1. rhombohedral ordered InAs0.8Sb0.2 (No. 160), under an applied pressure of 1 GPa: HSE calculated band-gap energy 0.00 eV